[PBEsol] monoclinic InGa₂Al₃N₆ [Cm]: mean atomic volume = 11.5 Å³ per atom
[MACE-MPA-0 (machine-learned potential)] FeCoPtNi [Pmmm], +0.75% uniaxial strain along [010]: mean atomic volume = 12.6 Å³ per atom
[r2SCAN+D3(BJ)] tetragonal ordered Mg₀.₅Zn₀.₅Cl₂ [P4̄m2], +2% uniaxial strain along [110]: mean atomic volume = 24.6 Å³ per atom
[PBEsol] orthorhombic TaRuIrCo [Pmmm], +0.8% uniaxial strain along [100]: mean atomic volume = 13.6 Å³ per atom